First-principles data

ordered Ga0.75Al0.25P in P-43m, C at an interstitial site (C_i), ordered phase of the alloy by HSE06 → d_min(C–P), q = +2 1.75 Å, d_min(C–P), q = +1 1.77 Å, d_min(C–P), q = 0 1.69 Å, d_min(C–P), q = -1 1.75 Å